Simulation summary

Crystal, Space group, Case, experimental value, Method, Remark, Result
ZrTiGe2, Cmmm, pressurized to 5 GPa, -, DFT-PBE, doubtful, ⟨vF⟩ 3.419 10⁵ m/s
AlCuCo2, P4/mmm, -, -, WC, doubtful, ⟨vF⟩ 1.919 10⁵ m/s
As, Pm-3m, -, As (R-3m): Young's modulus = 75.8 GPa, DFT-PBEsol, -, ⟨vF⟩ 16.83 10⁵ m/s; VRH shear modulus G 43.45 GPa; Young's modulus E in the Hill approximation 112.5 GPa; second-order elastic constant C11 216.1 GPa; second-order elastic constant C12 28.71 GPa; second-order elastic constant C44 24.47 GPa
β1-trinickel silicide, -, pressurized to 2.5 GPa, -, revPBE, -, ⟨vF⟩ 1.632 10⁵ m/s
MoIrSi, F-43m, -, -, DFT (LDA), doubtful, ⟨vF⟩ 3.694 10⁵ m/s
CdSnSe2, P4/mmm, -1.2% strain applied along the [001] axis, -, DFT (r2SCAN), doubtful, ⟨vF⟩ 7.233 10⁵ m/s
Sb (elemental antimony), Pm-3m, -, -, MS2, -, ⟨vF⟩ 15.92 10⁵ m/s
MoSiC2, P3m1, -, -, DFT (r2SCAN), -, ⟨vF⟩ 4.104 10⁵ m/s